Calculated properties

[r2SCAN+rVV10//rev-vdW-DF2] the reaction CH3CHC* → CH2CHC* + H* on Mo(321) (remark: not checked against measurements): ΔE_rxn (species adsorbed separately) = -0.92 eV
[ωB97M-V//r2SCAN+rVV10] non-crystalline Al2O3 with 7.2 surface OH groups per square nanometer, reaction [C2H5O]* + Hf(NMe2)4 → NMe2* + [C2H5O]Hf(NMe2)3 (Hf(NMe2)4 = tetrakis(dimethylamido)hafnium) at a full inhibitor layer of ethanol (bound by EtOH + OH* → C2H5O* + H2O; 5.4 per nm²), 1.11 nm² supercell (remark: not checked against measurements; in the adsorbed product the ligand only bridges to the surface; one patch of a glass that a learned potential made; the slab has a lower form): reaction energy before product desorption, relative to the separated reactants = -0.38 eV
[optB88-vdW//rev-vdW-DF2] reaction CH3C(CH2)CH2* → tmm* + H* on Al-terminated RuAl(100), tmm: trimethylenemethane (remark: not checked against measurements): ΔE_rxn (species adsorbed separately) = -0.15 eV
[RPBE//r2SCAN+rVV10] α-cristobalite SiO2(101) with 4.9 single silanols per nm², reaction Ta-O-H* + Hf(NMe2)4 → Ta-O-Hf(NMe2)3* + HNMe2 (next cycle's ligand exchange; following O-H* + TaCl5 → O-TaCl4* + HCl and then O-TaCl4* + H2O → O-TaCl3(OH)* + HCl and then O-TaCl3(OH)* + H2O → O-TaCl2(OH)2* + HCl and then O-TaCl2(OH)2* + H2O → O-TaCl(OH)3* + HCl and then O-TaCl(OH)3* + H2O → O-Ta(OH)4* + HCl; the grafted Ta is bonded to one O and one OH of the surface), 1.63 nm² cell (remark: not checked against measurements): reaction energy ΔE, separated reactants → separated products = -0.94 eV, pre-desorption reaction energy, from separated reactants to adsorbed products = -0.76 eV, energy needed to release the adsorbed product into the gas phase = -0.18 eV
[rev-vdW-DF2//r2SCAN+rVV10] non-crystalline HfO2 with 6.7 surface OH groups per square nanometer, reaction [C6H5S]* + HfCl4 → Cl* + [C6H5S]HfCl3 at a full inhibitor layer of benzenethiol (bound by PhSH + OH* → C6H5S* + H2O; 4.2 per nm²), less one molecule per cell,, 1.19 nm² supercell (remark: not checked against measurements; in the adsorbed product the ligand only bridges to the surface; one patch of a glass that a learned potential made): reaction energy before product desorption, relative to the separated reactants = -0.78 eV
[optB88-vdW//rev-vdW-DF2] the reaction CH3CH2OH* + Cl* → CH3CH2O* + HCl* on Ru(0001) (remark: not checked against measurements): ΔE_rxn (species adsorbed separately) = 1.22 eV
[r2SCAN+rVV10//rev-vdW-DF2] the reaction CH3NHC* → CH3NC* + H* on W(110) (remark: not checked against measurements): ΔE_rxn (species adsorbed separately) = -0.82 eV
[optB88-vdW//rev-vdW-DF2] elementary step CH2C(CH)NH2* → CH2C(C)NH2* + H* on β-Mo2N(001) (Mo/N termination) (remark: not checked against measurements; the program warned about an electronic state): ΔE_rxn (species adsorbed separately) = 0.01 eV
[optB88-vdW//rev-vdW-DF2] surface reaction cyclo[CCCH2CHCHCCHCH](ads) → cyclo[CCCH2CHCCCHCH](ads) + H(ads) on IrAl(110) with mixed Al/Ir termination (remark: not checked against measurements): ΔE_rxn (species adsorbed separately) = -0.20 eV
[r2SCAN+rVV10//rev-vdW-DF2] CH3CNHC* → CH3CNC* + H* on Rh(111) (remark: not checked against measurements; the slab's lower magnetic state isn't used): ΔE_rxn (species adsorbed separately) = 0.01 eV
[rev-vdW-DF2] the reaction HCl* → Cl* + H* on Si-terminated tetragonal MoSi2(112) precovered with 3.2 Cl per nm², 1.24 nm² cell (remark: not checked against measurements): ΔE_rxn (species adsorbed separately) = -1.14 eV
[optB88-vdW//rev-vdW-DF2] the reaction TaI5* + SiI3* → TaI4* + SiI4* on Si-terminated TaSi2(10-12) (remark: this method puts whole depositions too far uphill): ΔE_rxn (species adsorbed separately) = 0.35 eV
[r2SCAN+rVV10//rev-vdW-DF2] the reaction SiCl2OCH(CH2N(CH3)2)(CH3)* → SiClOCH(CH2N(CH3)2)(CH3)* + Cl* on Si-terminated NiSi2(111) (remark: not checked against measurements): ΔE_rxn (species adsorbed separately) = 0.27 eV
[RPBE//rev-vdW-DF2] reaction TiBr4* + SiH3* → TiBr3* + SiH3Br* on Si-terminated C49-TiSi2(021) (axes a < c < b) (remark: this method puts whole depositions too far uphill; the surface itself rearranges): ΔE_rxn (species adsorbed separately) = 0.67 eV
[RPBE//r2SCAN+rVV10] Cl-terminated Ge(001)-(2×1) except at the reaction site, reaction Cl* + H* → HCl(g) (recombinative desorption) at the two atoms of one dimer (Ge-Cl and Ge-H), 2.56 nm² surface cell (remark: not checked against measurements): reaction energy with products at infinite separation = 1.19 eV, reaction energy to the adsorbed products, before desorption = 1.12 eV, energy needed to release the adsorbed product into the gas phase = 0.07 eV
[rev-vdW-DF2//r2SCAN+rVV10] clean (110) face of InP, reaction Sb (adatom) + P (top layer) → Sb (top layer) + P (adatom) (an adatom's exchange into the top layer), 1.47 nm² surface cell (remark: not checked against measurements): reaction energy ΔE = 0.70 eV